Computed values

cristobalite-like GeSe2 [I-42d, no. 122], point defect O(i) by DD-RSH-CAM -> closest oxygen–germanium distance, charge state +2 1.77 angstrom, closest oxygen–germanium distance, charge state -2 1.79 angstrom